DFT results

Calculations on Co_Al at the Σ3 (111)[1-10] STGB in CsCl-type NiAl (1 solute atom per 0.57 nm²) with RPBE (remark: not checked against measurements) yield a segregation energy at the most stable site, relative to a substitutional site in bulk NiAl (negative = favorable segregation) of -0.04 eV.